Computed values

Task: estimate the rVV10 result for Ti4MoRu3 (space group P4/mmm).
Answer: calculated band gap 0.0 eV

Q: What does DFT (PBEsol) give for magnesium orthosilicate (space group Cmc2_1) (P = 15 GPa)?
A: The wavenumber of the lowest-lying optical phonon at the Brillouin zone centre (negative if imaginary) is 110.5 cm⁻¹, the mean high-frequency relative permittivity is 3.258 and the zero-frequency electronic refractive index (directional average) is 1.805.
Measurements on Mg2SiO4 (forsterite) at ambient pressure find a refractive index of 1.65 (at 589 nm, mean of principal indices).